We ran PBE on a neutral O vacancy (site 4 of 5) in NbVO5 in Cc (28-atom cell, from the pure elements) and found that its defect formation energy is 4.1 eV.
We ran PBE on the (010) surface of Zr6CN5 in Cmmm (6.9 Å film) and found that its work function is 2.1 eV.
We ran LDA on Vac(Mo)^{0} in trigonal MoNbS2Se2 in P3m1, No. 156 (24 atoms per supercell) and found that its density of states within about 0.4 eV of the Fermi level is 0.585 states/eV per atom.
We ran GFN1-xTB (tight binding) on Sb(S) (site 5 of 7) in trigonal W3NbS7Se in P3m1, No. 156 (Sb doping level: 4.76%) and found that its density of states within about 0.4 eV of the Fermi level is 0.394 states/eV per atom.